Calculated properties

- Ba5Mg4Au4 [P-1], Pb substituting for Mg, 1 in 8: LDA density of states within about 0.4 eV of the Fermi level 0.652 states/eV per atom
- InGa3N2Sb2 [Cm], (010) surface, 5.7 Å film: rev-vdW-DF2 electron affinity 4.37 eV
- tetragonal ScHfN2 [#123], Pb dopant on a Hf site, 1 out of 8: r2SCAN lattice constant a 3.226 Å, lattice constant c 4.545 Å, mean distance from the doped site to its 6 nearest neighbours 2.439 Å, change in volume per atom 3.584 %
- tetragonal PtPd2Cu9 [#123], neutral missing Cu atom (site 2 of 4), 48 atoms per supercell, pure elements as reference: r2SCAN formation energy 1.27 eV
- Zr2MoSi2 [P4/mbm], C substituting for Si, 1 in 12: r2SCAN substitution energy 1.98 eV
- monoclinic HgZn2CdS4 [#6]: r2SCAN volume 22.5 Å³/atom
- Sr2MnO3Cl [P4/nmm], (100) surface, 3.9 Å film: HSE06 electron affinity 3.52 eV
- rhombohedral ordered Mg0.5Hg0.5O [#166]: HSE06 elastic constant C44 5.05 GPa, Poisson's ratio (Hill average) 0.364